Calculated properties

Formula; Space group; System; Theory; Result
magnesium aluminum tin oxide (MgAl2SnO6); P-3m1, no. 164; P = 6 GPa; r²SCANh; calculated bandgap 1.58 eV
cesium rubidium manganese oxide (CsRb2MnO4); I-4, no. 82; fixed CsRb2ReO4 cell; r²SCAN-L; total magnetic moment per atom 0.25 μ_B/atom
beryllium germanide (Be2Ge); Fm-3m, no. 225; -; PBEsol; volume per atom 12.6 Å3/atom
Ru4FeAl3 intermetallic; P4/mmm, no. 123; -; r2SCAN; formation energy from the elements -0.56 eV/atom
MnCdNi2; I4/mmm; -; LDA; formation energy from the elements 0.12 eV/atom
Mg5Zr4 intermetallic; I4/mmm, no. 139; +2% biaxial strain parallel to (110), zero out-of-plane strain; MACE-MPA-0 (machine-learned potential); "energy relative to the unstrained structure 6.363 meV per atom; ⟨σ_∥⟩ (tension positive) 2.159 GPa"
molybdenum vanadium sulfide (Mo2VS6); C2/m, no. 12; -; r²SCAN+rVV10; formation energy from the elements -0.92 eV/atom
SnPb4Se5; R-3m; +1.2% uniaxial strain along [1-100]; r2SCAN; "energy relative to the unstrained structure 0.748 meV per atom; σ (uniaxial, tension positive) 0.710 GPa"
Cd4 Hg1 Se3 Te2; Cm, no. 8; biaxially strained by -1.5% in the (100) plane; r2SCAN; volume per atom 31.0 Å3/atom
lanthanum copper oxide (LaCu3O4); Pm-3n, no. 223; P = 12 GPa; WC; density of electronic states g(E) within roughly 0.4 eV on either side of the Fermi level 0.384 states/eV per atom
Ca2RuO4; Cmce; at 8 GPa; HSE06; calculated bandgap 0.00 eV
potassium cesium iodide (KCs3I4); Cmmm, no. 65; fixed KTl3I4 cell; PBEsol; calculated smallest direct gap 3.721 eV